a free-standing (101) film of 8 cation layers cut from polar orthorhombic (Pca21) HfO2, polar axis c, 1×2 cell, with 1 × (OH⁻ added on the positive face and H⁺ added on the negative face) per 73 Å² cell
functional: LDA on r2SCAN+rVV10 geometries
remark: not checked against measurements; includes the effect of the field from its faces' net charge; the bare film is only metastable
ΔE per surface charge pair added by H$_{2}$O uptake, vs. the bare slab (negative if favorable): -3.936 eV

Pca2_1 Hf$_{0.5}$Zr$_{0.5}$O$_{2}$ (011) slab in vacuum (8 cation layers), c-axis polarization, Hf and Zr occupying alternate planes, 1×2 lateral cell, adsorbed OH⁻ on the positive face and H⁺ on the negative face, each at a coverage of 3 per 75 Å²
functional: LDA on r2SCAN+rVV10 geometries
remark: not checked against measurements; includes the effect of the field from its faces' net charge; the bare film is only metastable; it may have no barrier to the lower form; only metastable
ΔE per surface charge pair added by H$_{2}$O uptake, vs. the bare slab (negative if favorable): -2.714 eV